Sn$_2$InK [P2$_1$2$_1$2$_1$, No. 19]
functional: r2SCAN
mass per unit volume: 5.05 g/cm3
formation energy ΔE$_{cp}$ relative to the most competing phases: 7 meV atom⁻¹
cohesion energy: 2.70 eV atom⁻¹

GaNi$_6$Se$_2$ [I4mm, No. 107]
functional: PBEsol
mass per unit volume: 8.33 g/cm3
total DOS at the Fermi energy: 0.72 per eV per atom

BeKAs [P4/nmm, No. 129]
functional: r2SCAN
mass per unit volume: 3.19 g/cm3
formation energy ΔE$_{cp}$ relative to the most competing phases: 89 meV atom⁻¹
cohesion energy: 2.98 eV atom⁻¹

Mo$_2$MnO$_4$ [R$\bar{3}$m, No. 166]
functional: r²SCAN+U
mass per unit volume: 5.88 g/cm3
formation energy ΔE$_{cp}$ relative to the most competing phases: -40 meV atom⁻¹